Calculated properties

* Cs2PdBi2 (Cmcm): HSE06 calculated electronic band gap 1.02 eV
* Ti$_5$Mo$_5$Ge$_2$B$_4$ (#8): PBE volume 13.2 Å³ per atom